DFT results

Compound	Symmetry	Theory	Remark	ΔE_f [eV/atom]
SnMoS4	P2/m	DFT (LDA)	doubtful: it includes the strain energy of another functional's geometry	-0.56
trigonal CdGeN2	No. 156	RPBE	-	0.48